First-principles data

| Crystal | Space group | System | Functional | Remark | Highest zone-center phonon frequency [cm-1] |
|---|---|---|---|---|---|
| ordered BaGa0.5Al0.5 | No. 160 | +4.5% biaxial strain in (0001), no Poisson relaxation | DFT (PBEsol) | without LO-TO splitting | 257 |